Simulation summary

| compound | case | theory | remark | ¹⁷O C_Q [MHz] |
|---|---|---|---|---|
| low-density amorphous InGaZnO4 (4.75 g/cm³) | O atom (bonded to 1 In, 1 Ga and 1 Zn; to 1 In, 1 Ga and 2 Zn without the defect; 2.69 Å from the defect) at interstitial H (charge +1; as a hydroxyl; nearest metals Ga at 2.4 Å, In at 2.7 Å, Zn at 2.9 Å, In at 2.9 Å and Zn at 3.2 Å) | LAK on r²SCAN geometries | such values missed their lab check; a learned potential made the glass | -3.53 |